1T-Se2Sn (P-3m1) by optB88-vdW -> calculated E_g 0.2 eV; vs measured: band gap 1.02 eV
NaSbN2 (R-3m) by PBEsol -> V/N 13 Å3/atom